First-principles data

ZnCdO<sub>2</sub> (P4/mmm); PW91; electronic density of states at the Fermi level N(E<sub>F</sub>): 0.046 states/eV per atom
KAuF4 (I4/mcm); GGA-PBE; lattice parameter along the a axis: 6.214 Å; lattice parameter c: 11.48 Å; calculated density: 4.676 g/cm^3; vs experiment: a = 5.99, c = 11.38 Å (KBrF4 type, X-ray powder diffraction), density 5.07 g/cm³ (KBrF4 type, powder, X-ray density)
AuCuIn8 (C222); PET-OMat-S (machine-learned potential); G<sub>VRH</sub>: 9.27 GPa; isotropic Young's modulus in the Voigt–Reuss–Hill (VRH) scheme: 25.87 GPa
Rb<sub>2</sub>PtF<sub>6</sub> (rubidium hexafluoroplatinate(IV)) (P-3m1); r²SCAN; V/N: 16.2 Å³/atom
Cs<sub>4</sub>MnSn<sub>2</sub>O<sub>7</sub> (P-1); r²SCAN; largest local magnetic moment (spin contribution): 4.470 Bohr magnetons
ScAl3B2N6 (P3m1); GGA-PBE; calculated band gap: 2.42 eV
HfZrVRe<sub>3</sub> (P6<sub>3</sub>mc); GGA-PBE; lattice parameter along the a axis: 5.297 Å; lattice parameter c: 8.470 Å; calculated density: 14.19 g/cm^3; avg. NN distance r<sub>NN</sub>: 2.755 Å; smallest first-neighbour distance of zirconium: 3.046 Å; d<sub>max</sub> from Zr to its first coordination shell: 3.235 Å
Li<sub>2</sub>TaSbO<sub>6</sub> (R-3); GGA-PBEsol; electron effective mass m*: 0.64 mₑ